- BaCu2CoSe4 (Ama2): r²SCAN bulk modulus 47 GPa
- V3Cr2B6 (Cmmm): r²SCAN bulk modulus 303 GPa
- SrV₂O₆ (C2/m, no. 12): r²SCAN bulk modulus 26 GPa
- V₄Rh₅Pt₄ (I4/m, no. 87): r²SCAN bulk modulus 253 GPa
- SrCu₆As₂ (P4/mmm, no. 123): r²SCAN bulk modulus 79 GPa
- YSc₄Zn₅ (P4/mmm, no. 123): r²SCAN bulk modulus 78 GPa
- MgNi4CoO8 (P-1): r²SCAN+U bulk modulus 156 GPa
- Co₂AlGe (P4/mmm, no. 123): r²SCAN bulk modulus 195 GPa